Formula  Symmetry  Functional  Atomic volume [Å³ per atom]
AlAsS$_{3}$Se  P1  LDA  22.6